First-principles data

Crystal	System	Theory	Remark	Cu 2p3/2 binding energy (referenced to the Fermi level, calibrated to one measured line) [eV]	Cu 2p3/2 BE shift from the substrate signal [eV]	Cu 2p3/2 XPS shift due to initial-state effects, measured from the substrate's own peak [eV]	Cu 2p3/2 final-state shift vs. the substrate line [eV]
bare (111)-oriented copper surface	surface Cu atom (bonded to 9 Cu, and to Ru of the adsorbate; level with the adsorbate-free surface's top heavy atom) beside intact adsorbed RuCpEt(CO)2, coverage 1.14 per nm²	r2SCAN ΔSCF on r2SCAN+rVV10 geometries	its lab check passed, but had no case like this	932.65	-0.15	-0.30	0.15